According to PET-OMat-S (machine-learned potential), PdFeHf2P2 (P-4m2, no. 115) has a C44 of 71.70 GPa, a Poisson's ratio (Voigt–Reuss–Hill average) of 0.314, a longitudinal acoustic velocity (polycrystalline average) of 4.941 km/s, a transverse acoustic velocity vT in polycrystalline form of 2.575 km/s and a ΘD (elastic) of 335.6 K.

At the MACE-MPA-0 (machine-learned potential) level, Sn4Ge2STe5 (P3m1) shows a C44 of 3.97 GPa, a Poisson's ratio (Voigt–Reuss–Hill average) of 0.349, a longitudinal acoustic velocity (polycrystalline average) of 2.352 km/s, a transverse acoustic velocity vT in polycrystalline form of 1.133 km/s and a ΘD (elastic) of 121.6 K.

At the MACE-MPA-0 (machine-learned potential) level, Ni4Co4Mn (I4/mmm, no. 139) shows a C44 of 124.0 GPa, a Poisson's ratio (Voigt–Reuss–Hill average) of 0.277, a longitudinal acoustic velocity (polycrystalline average) of 5.912 km/s, a transverse acoustic velocity vT in polycrystalline form of 3.282 km/s and a ΘD (elastic) of 486.7 K.

According to vdW-DF2, Fe2BeSi (P4/mmm, no. 123) (remark: doubtful: differences from other cells or methods may come from unequal k-meshes, smearings or other settings) has a C44 of 117.4 GPa.

According to MACE-MPA-0 (machine-learned potential), cadmium metaborate (I4/m, no. 87) has a C44 of 17.59 GPa, a Poisson's ratio (Voigt–Reuss–Hill average) of 0.182, a longitudinal acoustic velocity (polycrystalline average) of 4.856 km/s, a transverse acoustic velocity vT in polycrystalline form of 3.029 km/s and a ΘD (elastic) of 446.9 K.

At the SevenNet-0 (machine-learned potential) level, Y3Ru4Sb (R-3m) shows a C44 of 33.44 GPa, a Poisson's ratio (Voigt–Reuss–Hill average) of 0.385, a longitudinal acoustic velocity (polycrystalline average) of 4.480 km/s, a transverse acoustic velocity vT in polycrystalline form of 1.935 km/s and a ΘD (elastic) of 244.2 K.

According to SevenNet-l3i5 (machine-learned potential), CoFe2Zr3 (P4/mmm, no. 123) has a C44 of 25.97 GPa, a Poisson's ratio (Voigt–Reuss–Hill average) of 0.400, a longitudinal acoustic velocity (polycrystalline average) of 5.034 km/s, a transverse acoustic velocity vT in polycrystalline form of 2.056 km/s and a ΘD (elastic) of 274.3 K.

According to SevenNet-0 (machine-learned potential), ordered ZnS0.2Te0.8 (I-4, no. 82) has a C44 of 20.49 GPa, a Poisson's ratio (Voigt–Reuss–Hill average) of 0.356, a longitudinal acoustic velocity (polycrystalline average) of 3.532 km/s, a transverse acoustic velocity vT in polycrystalline form of 1.672 km/s and a ΘD (elastic) of 185.6 K.

According to PET-OMat-S (machine-learned potential), CoPd6Fe (P4/mmm, no. 123) has a C44 of 89.78 GPa, a Poisson's ratio (Voigt–Reuss–Hill average) of 0.308, a longitudinal acoustic velocity (polycrystalline average) of 4.611 km/s, a transverse acoustic velocity vT in polycrystalline form of 2.431 km/s and a ΘD (elastic) of 331.4 K.

According to MACE-MPA-0 (machine-learned potential), AlPbMn2 (P4/mmm, no. 123) (remark: doubtful: it relaxed to a cell whose proportions differ from the given one's by over 8%) has a C44 of 7.35 GPa, a Poisson's ratio (Voigt–Reuss–Hill average) of 0.421, a longitudinal acoustic velocity (polycrystalline average) of 3.220 km/s, a transverse acoustic velocity vT in polycrystalline form of 1.191 km/s and a ΘD (elastic) of 154.9 K.

At the LDA level, CoHgS2 (R-3m, no. 166) shows a C44 of -1.40 GPa.

At the MACE-MPA-0 (machine-learned potential) level, InAgSeTe (R3m, no. 160) shows a C44 of 9.81 GPa, a Poisson's ratio (Voigt–Reuss–Hill average) of 0.394, a longitudinal acoustic velocity (polycrystalline average) of 3.093 km/s, a transverse acoustic velocity vT in polycrystalline form of 1.292 km/s and a ΘD (elastic) of 136.8 K.

At the optB88-vdW level, Pd2TeSe6 (P-31m, no. 162) shows a C44 of 24.73 GPa, a Poisson's ratio (Voigt–Reuss–Hill average) of 0.326, a longitudinal acoustic velocity (polycrystalline average) of 3.651 km/s, a transverse acoustic velocity vT in polycrystalline form of 1.856 km/s and a ΘD (elastic) of 218.4 K.

At the Stillinger-Weber (force field) level, Zn3Cd3S2Se4 (P3m1, no. 156) shows a C44 of 30.61 GPa, a Poisson's ratio (Voigt–Reuss–Hill average) of 0.278, a longitudinal acoustic velocity (polycrystalline average) of 4.611 km/s, a transverse acoustic velocity vT in polycrystalline form of 2.557 km/s and a ΘD (elastic) of 293.4 K.

According to SevenNet-l3i5 (machine-learned potential), Cu7Ag (R-3m, no. 166) has a C44 of 31.72 GPa, a Poisson's ratio (Voigt–Reuss–Hill average) of 0.376, a longitudinal acoustic velocity (polycrystalline average) of 4.492 km/s, a transverse acoustic velocity vT in polycrystalline form of 2.005 km/s and a ΘD (elastic) of 288.4 K.

According to SevenNet-0 (machine-learned potential), La3ScPt4 (P4/mmm) has a C44 of 11.40 GPa, a Poisson's ratio (Voigt–Reuss–Hill average) of 0.427, a longitudinal acoustic velocity (polycrystalline average) of 3.238 km/s, a transverse acoustic velocity vT in polycrystalline form of 1.159 km/s and a ΘD (elastic) of 137.9 K.

According to PET-MAD-S 1.6 (machine-learned potential), PdPt4LiSb (P4/mmm, no. 123) has a C44 of 65.05 GPa, a Poisson's ratio (Voigt–Reuss–Hill average) of 0.319, a longitudinal acoustic velocity (polycrystalline average) of 4.049 km/s, a transverse acoustic velocity vT in polycrystalline form of 2.089 km/s and a ΘD (elastic) of 273.7 K.

According to PET-OMAD-S (machine-learned potential), Al2Ga5As4Sb3 (R3m, no. 160) has a C44 of 29.52 GPa, a Poisson's ratio (Voigt–Reuss–Hill average) of 0.261, a Vickers hardness predicted by an empirical model of 4.838 GPa, a longitudinal acoustic velocity (polycrystalline average) of 4.443 km/s, a transverse acoustic velocity vT in polycrystalline form of 2.528 km/s and a ΘD (elastic) of 285.1 K.

According to EAM (force field), Ag2Co (I4/mmm, no. 139) has a C44 of 67.50 GPa, a Poisson's ratio (Voigt–Reuss–Hill average) of 0.339, a longitudinal acoustic velocity (polycrystalline average) of 4.394 km/s, a transverse acoustic velocity vT in polycrystalline form of 2.167 km/s and a ΘD (elastic) of 292.5 K.

At the MACE-MPA-0 (machine-learned potential) level, Pt2CoAl3 (P4/mmm) shows a C44 of 75.86 GPa, a Poisson's ratio (Voigt–Reuss–Hill average) of 0.360, a longitudinal acoustic velocity (polycrystalline average) of 5.170 km/s, a transverse acoustic velocity vT in polycrystalline form of 2.416 km/s and a ΘD (elastic) of 339.6 K.

According to PET-OMat-S (machine-learned potential), Al6Cu2NiPt (P3m1, no. 156) has a C44 of 65.05 GPa, a Poisson's ratio (Voigt–Reuss–Hill average) of 0.256, a longitudinal acoustic velocity (polycrystalline average) of 5.945 km/s, a transverse acoustic velocity vT in polycrystalline form of 3.405 km/s and a ΘD (elastic) of 456.6 K.

At the PET-MAD-S 1.6+D3(BJ) (machine-learned potential) level, BaCsTeF (P4/nmm, no. 129) shows a C44 of 12.63 GPa, a Poisson's ratio (Voigt–Reuss–Hill average) of 0.280, a longitudinal acoustic velocity (polycrystalline average) of 2.930 km/s, a transverse acoustic velocity vT in polycrystalline form of 1.621 km/s and a ΘD (elastic) of 166.3 K.

At the PET-MAD-S 1.6 (machine-learned potential) level, CdAt2 (I-42d, no. 122) (remark: doubtful: it relaxed to a cell whose proportions differ from the given one's by over 8%) shows a C44 of 6.60 GPa, a Poisson's ratio (Voigt–Reuss–Hill average) of 0.348, a longitudinal acoustic velocity (polycrystalline average) of 1.653 km/s, a transverse acoustic velocity vT in polycrystalline form of 0.797 km/s and a ΘD (elastic) of 75.73 K.

According to HSE06, CoIr7 (Fm-3m, no. 225) has a C44 of 267.7 GPa, a maximum local spin moment of 2.428 μB, a Poisson's ratio (Voigt–Reuss–Hill average) of 0.238, a longitudinal acoustic velocity (polycrystalline average) of 5.548 km/s, a transverse acoustic velocity vT in polycrystalline form of 3.252 km/s and a ΘD (elastic) of 446.9 K.